Computed values

* CaLa2Cu2O6 (I4/mmm): r2SCAN+D3(BJ) ΔHf -2.58 eV atom⁻¹
* (10-11) Y₄Ru₂Ag surface (R-3m, rhombohedral), 8.2-Å-thick slab: DFT (r2SCAN) density of states N(E) averaged over approximately EF ± 0.2 eV 0.771 states/eV per atom
* HfZn₃Ga₃ (R-3m, rhombohedral): DFT (r2SCAN) ΔHf -0.19 eV atom⁻¹
* Co4SiGe (Pmn21): DFT-PBEsol density ρ 8.728 g/cm^3, average nearest-neighbor distance ⟨dNN⟩ 2.309 angstrom, lattice constant a 3.713 angstrom, unit-cell parameter b 4.887 angstrom, c-axis length 7.055 angstrom, mean separation ⟨d⟩ between silicon and its 10 closest neighbors 2.400 angstrom
* HfNb2Mo (P4/mmm): hybrid DFT (HSE06) density of states N(E) averaged over approximately EF ± 0.2 eV 0.955 states/eV per atom, avg. Fermi velocity vF 4.972 10⁵ m/s
* (100) Cd₃Hg₂SeTe₄ surface (Imm2, orthorhombic), 9.1-Å-thick slab: PBEsol+D3(BJ) VBM depth below vacuum 5.16 eV
* chalcopyrite ZnGeSb₂ (I-42d, tetragonal), neutral Zn-site vacancy (V(Zn)), 32-atom simulation cell: hybrid DFT (HSE06) calculated largest eigenvalue gap in the neighborhood of the Fermi level 0.436 eV, calculated energy gap between occupied and unoccupied states 0.000 eV
* BaZn, (110) film, about 11 Å thick: DFT-PBEsol work function Φ 2.54 eV